Calculated properties

formula; case; functional; remark; result
GaSe-like AlS monolayer supported on a polar α-In2Se3-like Ga2S3 monolayer; polar layer's dipole facing GaSe-type AlS, which lies on its fourfold side, 1×1 on 1×1 cells, polar layer strained; optB86b-vdW; not checked against measurements; "valence band edge referenced to the upper vacuum level -5.371 eV; conduction-band minimum (CBM) measured from the upper-surface vacuum level -4.286 eV"
3-layer stack of α-In2Se3-type In2S3 (fourfold side down) in AbBcA BcCaB CaAbC stacking; atomic planes listed from the bottom, A/B/C for anions and a/b/c for cations; LDA; "not checked against measurements; rough, as the gap is nearly or fully closed"; "valence band edge referenced to the upper vacuum level -7.175 eV; conduction-band minimum (CBM) measured from the upper-surface vacuum level -7.218 eV"
1L-GaSe on polar 1L-In2Te3 (α-In2Se3 type); GaSe (2×2) rotated 30° on the four-coordinate face of the polar monolayer (√3×√3), the latter strained to match and polarized toward the interface; optB86b-vdW; not checked against measurements; "valence band edge referenced to the upper vacuum level -4.788 eV; conduction-band minimum (CBM) measured from the upper-surface vacuum level -4.276 eV"
bilayer of BiTeBr (Br-Bi-Te from the bottom) on BiTeBr (Te-Bi-Br from the bottom) in AbC AbC stacking; atomic planes listed from the bottom, A/B/C for anions and a/b/c for cations; HSE06 on r2SCAN+rVV10 geometries; not checked against measurements; "valence band maximum with respect to the top-side vacuum level, at 0.20 of the Γ→K distance -6.130 eV; wavefunction weight on layer 1 from the bottom at the valence band edge Ev 50 %; wavefunction weight on layer 2 from the bottom at the valence band edge Ev 50 %; CBM at Γ vs. vacuum (top surface) -3.982 eV; contribution of layer 1 from the bottom to the conduction band minimum 50 %; contribution of layer 2 from the bottom to the conduction band minimum 50 %"
bilayer of H-MoSeTe (Se-Mo-Te from the bottom) in AbA BcB stacking; atomic planes listed from the bottom, A/B/C for anions and a/b/c for cations; LDA; not checked against measurements; "valence band edge referenced to the upper vacuum level -4.493 eV; conduction-band minimum (CBM) measured from the upper-surface vacuum level -3.683 eV"
bilayer of GaSe-type Ga2SSe (Se-Ga-Ga-S from the bottom) on SnS2 in AbC AccA stacking; stacking sequence read from the bottom up, capital letters denote anions, lattice-matched by strain; rev-vdW-DF2; not checked against measurements; "valence band edge referenced to the upper vacuum level -6.245 eV; conduction-band minimum (CBM) measured from the upper-surface vacuum level -5.582 eV"
parallel bilayer of GaSe-type AlSe on HfSe2 in AbC BccB stacking; stacking sequence read from the bottom up, capital letters denote anions, lattice-matched by strain; LDA; not checked against measurements; "valence band edge referenced to the upper vacuum level -5.547 eV; conduction-band minimum (CBM) measured from the upper-surface vacuum level -5.226 eV"
parallel bilayer of Bi2Se3 in AbCaB CaBcA stacking; atomic planes listed from the bottom, A/B/C for anions and a/b/c for cations; optB86b-vdW; not checked against measurements; "valence band edge referenced to the upper vacuum level -5.740 eV; conduction-band minimum (CBM) measured from the upper-surface vacuum level -5.206 eV"
1L-GaS on polar 1L-Ga2Te3 (α-In2Se3 type); GaS (2×2) rotated 30° on the four-coordinate face of the polar monolayer (√3×√3), the latter strained to match and polarized toward the interface; rev-vdW-DF2; not checked against measurements; "valence band edge referenced to the upper vacuum level -4.659 eV; conduction-band minimum (CBM) measured from the upper-surface vacuum level -4.453 eV"
ZrSSe monolayer on a GaSe monolayer in AbbA BcA stacking, with ZrSSe ordered Se-Zr-S from the bottom; stacking sequence read from the bottom up, capital letters denote anions, lattice-matched by strain; r2SCAN+rVV10; not checked against measurements; "valence band maximum with respect to the top-side vacuum level, at 0.18 of the Γ→K distance -5.949 eV; wavefunction weight on layer 1 from the bottom at the valence band edge Ev 86 %; wavefunction weight on layer 2 from the bottom at the valence band edge Ev 14 %; E_CBM at M w.r.t. the vacuum above the top surface -5.138 eV; contribution of layer 1 from the bottom to the conduction band minimum 0.00 %; contribution of layer 2 from the bottom to the conduction band minimum 100 %"
bilayer of GaSe-type GaInTe2 (Te-In-Ga-Te from the bottom) on GaSe-type GaInTe2 (Te-Ga-In-Te from the bottom) in AbbA BaaB stacking; atomic planes listed from the bottom, A/B/C for anions and a/b/c for cations; optB86b-vdW; not checked against measurements; "valence band edge referenced to the upper vacuum level -5.124 eV; conduction-band minimum (CBM) measured from the upper-surface vacuum level -4.261 eV"
an antiparallel bilayer of GaSe-type AlSe in AbbA CbbC stacking; sites lettered from the bottom, anions in capitals; optB86b-vdW; not checked against measurements; "valence band edge referenced to the upper vacuum level -5.748 eV; conduction-band minimum (CBM) measured from the upper-surface vacuum level -4.029 eV"
α-In2Se3-type GaInSSe2 monolayer, atomic planes Se/Ga/S/In/Se from bottom to top; polar initial geometry, 4-coordinated metal lower and 6-coordinated metal upper, then relaxed; HSE06 on r2SCAN+rVV10 geometries; not checked against measurements; "VB edge position at Γ relative to E_vac on the upper side -6.723 eV; CBM at Γ vs. vacuum (top surface) -5.444 eV"
monolayer SiTe in the SnS structure; optimized from a polar starting geometry; LDA; "not checked against measurements; another form is lower than the polar one"; "valence band edge referenced to the upper vacuum level -3.726 eV; conduction-band minimum (CBM) measured from the upper-surface vacuum level -3.553 eV"
antiparallel ZnBr2/PtSe2 heterobilayer (CdI2-type ZnBr2 on top) in AbC AcB stacking; stacking sequence read from the bottom up, capital letters denote anions, lattice-matched by strain; r2SCAN+rVV10; not checked against measurements; "valence band maximum with respect to the top-side vacuum level, at 0.10 of the Γ→K distance -5.784 eV; wavefunction weight on layer 1 from the bottom at the valence band edge Ev 100 %; wavefunction weight on layer 2 from the bottom at the valence band edge Ev 0.00 %; EC − E_vac (vacuum above, CBM at k = Γ + 0.44(M − Γ)) -4.178 eV; contribution of layer 1 from the bottom to the conduction band minimum 98 %; contribution of layer 2 from the bottom to the conduction band minimum 2 %"
single H-MoTe2 sheet on a polar single sheet of Ga2Te3 in the α-In2Se3 structure type; 2×2 on √3×√3 cells, rotated by 30°, the polar layer strained to fit, the polar layer's dipole towards H-MoTe2, which lies on its fourfold side; optB86b-vdW; "not checked against measurements; rough, as the gap is nearly or fully closed"; "valence band edge referenced to the upper vacuum level -4.409 eV; conduction-band minimum (CBM) measured from the upper-surface vacuum level -4.337 eV"